{"formula": "ScTiCu4GaAl", "sg": "P4/mmm, no. 123", "case": "Ge substituting for Al, 1-in-4 replacement", "xc": "GAM", "density of states within about 0.4 eV of the Fermi energy [states/eV per atom]": 0.339}
{"formula": "Sc5PdGa4", "sg": "P4/mmm", "xc": "PBEsol", "cell volume per atom [Å³/atom]": 18.0}
{"formula": "(010)-oriented IrSbAs surface", "sg": "P21/c, no. 14", "case": "9.5 Å thick layer", "xc": "PBEsol", "work function [eV]": 4.85}
{"formula": "omega-Ti", "xc": "HSE06", "density of states within about 0.4 eV of the Fermi energy [states/eV per atom]": 0.637}
{"formula": "TiSe2 (titanium selenide)", "sg": "C2/m, no. 12", "case": "In substituting for Ti, 1-in-12 replacement", "xc": "HSEsol", "density of states within about 0.4 eV of the Fermi energy [states/eV per atom]": 0.128}
{"formula": "Ca2Pt3CuAs4 (calcium platinum copper arsenide)", "sg": "P-4m2, no. 115", "case": "neutral As monovacancy (site 3 of 3), 30-atom simulation cell", "xc": "r2SCAN", "density of states within about 0.4 eV of the Fermi energy [states/eV per atom]": 0.410}
{"formula": "In2AlP3 (indium aluminum phosphide)", "sg": "P3m1, no. 156", "xc": "HSE06", "calculated maximum gap around the Fermi energy [eV]": 1.980, "calculated gap between the highest occupied and lowest unoccupied levels [eV]": 1.980}
{"formula": "Ga6Al2As7Sb", "sg": "Pmm2", "case": "neutral Al vacancy, 32-atom cell", "xc": "LDA", "remark": "doubtful: the moment doesn't fit the electron count, so bands are partly filled on this k-mesh", "calculated maximum gap around the Fermi energy [eV]": 0.327, "calculated gap between the highest occupied and lowest unoccupied levels [eV]": 0.000}
{"formula": "Ba4GeP", "sg": "Fddd, no. 70", "xc": "vdW-DF2", "density of states within about 0.4 eV of the Fermi energy [states/eV per atom]": 0.643}
{"formula": "GeSbTe3", "sg": "R3m, no. 160", "case": "2D form, 2-layer slab", "xc": "r²SCAN+rVV10", "⟨d_NN⟩ [Å]": 2.918, "vertical height h between the lowest and highest atoms [Å]": 17.84, "mean layer spacing [Å]": 10.53}
{"formula": "MoRh2 intermetallic", "sg": "Cmcm, no. 63", "case": "neutral Mo monovacancy, 36-atom simulation cell", "xc": "PBEsol", "density of states within about 0.4 eV of the Fermi energy [states/eV per atom]": 0.910}
{"formula": "V3W3Mo2 intermetallic", "sg": "Immm, no. 71", "case": "(010) slab, 6.5 Å thick layer", "xc": "PBEsol", "work function [eV]": 4.87}
{"formula": "HfCoSi", "sg": "Pnma", "xc": "r2SCAN", "cell parameter a [Å]": 6.364, "b lattice parameter [Å]": 3.811, "cell parameter along the c axis [Å]": 7.033}
{"formula": "Ta6AlGe (tantalum aluminum germanide)", "sg": "Pm-3, no. 200", "case": "In substituting for Ge, 1-in-4 replacement", "xc": "PBEsol", "density of states within about 0.4 eV of the Fermi energy [states/eV per atom]": 1.054}
{"formula": "Mg9Zr3Zn2Cu22 intermetallic", "sg": "Cm, no. 8", "case": "two solute atoms near each other", "xc": "SG4", "remark": "doubtful: it includes the strain energy of another functional's geometry", "pair interaction energy E_int (negative values indicate attraction) [eV]": 0.101}
{"formula": "MgTi3C (magnesium titanium carbide)", "sg": "Pm-3m, no. 221", "xc": "HSE06", "density of states within about 0.4 eV of the Fermi energy [states/eV per atom]": 0.427}
{"formula": "InSe2", "sg": "C2/m", "xc": "BEEF-vdW", "cell volume per atom [Å³/atom]": 29.0}
{"formula": "Na3SmBr6 (sodium samarium bromide)", "sg": "R-3, no. 148", "xc": "r2SCAN", "cell volume per atom [Å³/atom]": 31.9}
{"formula": "(010)-oriented AgBi2O3F surface", "sg": "P21/m, no. 11", "case": "7.1 Å thick layer", "xc": "r²SCAN+D4", "conduction band minimum below the vacuum level [eV]": 2.68}
{"formula": "Y3AuZn2 intermetallic", "sg": "P-3m1, no. 164", "case": "(11-20) slab, 12.5 Å thick layer", "xc": "r²SCAN+SOC", "work function [eV]": 3.58}
{"formula": "Ta2MoN3 (tantalum molybdenum nitride)", "sg": "P-6m2, no. 187", "case": "(11-20) slab, 8.7 Å thick layer", "xc": "PBEsol", "surface energy γ [J/m^2]": 2.74}
{"formula": "Ti2Nb5Mo", "sg": "I4/mmm", "case": "(100) surface, 11.4 Å film", "xc": "SOGGA", "density of states within about 0.2 eV of the Fermi energy [states/eV per atom]": 1.573}
{"formula": "Sr2LaTe3 (strontium lanthanum telluride)", "sg": "P-3m1, no. 164", "case": "(10-10) slab, 11.9 Å thick layer", "xc": "vdW-DF", "work function [eV]": 2.62}
{"formula": "UOSe", "sg": "P4/nmm", "case": "neutral U vacancy, 24-atom cell, from the pure elements", "xc": "r2SCAN", "remark": "doubtful: it includes the strain energy of another functional's geometry", "defect formation enthalpy ΔH_f [eV]": 2.66}